Computed values

- Cu2S2Se2W (Fmm2): rev-vdW-DF2 hole effective mass mh* harmonically averaged over directions 0.682 m0
- AlInO3 (R3m), (11-20) surface, 6.6 Å thick: DFT-r2SCAN ionisation energy 6.77 eV
- Si2CGe (P-4m2): DFT-r2SCAN mean density of states in a window of roughly ±0.4 eV centred on EF 0.068 states/eV per atom
- Al4AsP3 (Pm): GFN1-xTB (tight binding) G_Hill 24.12 GPa, VRH Young's modulus 61.28 GPa, largest normal-mode wavenumber at the simulation cell's Brillouin-zone center 409.5 cm⁻¹, E_mix (ref. AlP and AlAs, both R-3m) -15.12 meV per atom, Poisson's ratio (Voigt–Reuss–Hill average) 0.270, HV (empirical estimate) 3.642 GPa
- AsIMg2 (P3m1), neutral Mg vacancy (V_Mg) (4-fold site), (0001) biaxial strain ε = -0.75% (indexed on the ordered crystal's axes), 36 atoms per cell: HSE03 (remark: doubtful) net μ_spin per cell 2 μB
- AlGa2InP4 (Amm2), neutral antisite In on the Al sublattice (In_Al), 32-atom supercell, elemental reference states: PBEsol+D3(BJ) (remark: doubtful: it includes the strain energy of another functional's geometry) E_f 0.67 eV
- Li2Sr (Fd-3m): DFT (LDA) mean density of states in a window of roughly ±0.4 eV centred on EF 0.802 states/eV per atom
- theta-aluminium oxide, (100) surface, 5.8 Å thick: BLYP (remark: doubtful: it includes the strain energy of another functional's geometry) surface energy 0.58 J m-2; vs lab value: Al2O3 (phase not stated): mean surface energy = 0.905 J/m² (face)